Task: estimate the GGA-PBEsol result for Al2SSe2 (I4_1md) (uniaxially strained by -2.4% along [110]).
Answer: electron effective mass 0.38 electron masses

Q: What does GGA-PBEsol give for RbVP2O8 (C2/m) (remark: doubtful)?
A: The electron effective mass is 1.30 electron masses.

Task: estimate the GGA-PBEsol result for BeZnTe2 (Pm) (remark: doubtful).
Answer: electron effective mass 0.38 electron masses

Task: estimate the mBJ result for Cu2TiSe2Te (Imm2) (under biaxial strain of -1.5% in the (001) plane).
Answer: electron effective mass 1.15 electron masses

Task: estimate the HSE result for ZnN6 (C2) (+1.6% biaxial strain in the (010) plane) (remark: doubtful).
Answer: electron effective mass 1.44 electron masses

Q: What does GLLB-SC give for HfSiC2 (P63mc)?
A: The electron effective mass is 0.58 electron masses.

Q: What does HSE06+D3(BJ) give for C6H22Br4N2Sn (P-1) (pressure: 4 GPa)?
A: The electron effective mass is 1.02 electron masses.

Task: estimate the r²SCAN+D3(BJ) result for CS14 (R-3m) ((0001)-plane biaxial strain: +3%, cell clamped out of plane).
Answer: electron effective mass 0.62 electron masses

Task: estimate the BEEF-vdW result for LiCoC4O4 (I-4m2).
Answer: electron effective mass 1.71 electron masses

Task: estimate the GGA-PBEsol result for CuAl2PSe2 (I-4m2) (remark: doubtful).
Answer: electron effective mass 0.23 electron masses

Q: What does MS2 give for a 2D slab of hafnium(IV) sulfide?
A: The electron effective mass is 0.45 electron masses.

Task: estimate the DFT-LDA result for RbK2Cu3Bi2 (R-3m) (remark: doubtful).
Answer: electron effective mass 0.20 electron masses